compound  space group  system  functional  remark  wavenumber of the lowest-lying optical phonon at the Brillouin zone centre (negative if imaginary) [1/cm]
MoNbTa2C2  P3m1  -  PET-OMAD-S (machine-learned potential)  -  50.22
Mg3Sb2P4  P-43m  (001)-plane biaxial strain: +3.6%  PBE  -  53.30
ZnPbSe2  R-3m  -  LDA  -  17.92
Zn3CdSeTe3  P3m1  -  PBEsol  -  27.34
CoY2BaO5  Immm  -  SevenNet-0 (machine-learned potential)  -  47.39
WC-type molybdenum monocarbide  -  -  PET-OMAD-S (machine-learned potential)  -  578.5
NbZr2TaO8  P-4m2  -  MACE-MPA-0 (machine-learned potential)  -  -101.1
Mg6SeTe5  P3m1  -  MACE-MPA-0 (machine-learned potential)  -  22.10
hafnium disulfide (HfS2)  P-3m1  at the lattice parameters of HfSe2  optB88-vdW  -  125.6
Hg3S2Se  P-3m1  at the lattice parameters of Pb3S2Se  PET-OMAD-S (machine-learned potential)  -  -154.9
Ni2Mn  I4/mmm  -  MEAM (force field)  not the ground state  173.8
In4P3As  Cm  -  GFN1-xTB (tight binding)  -  32.78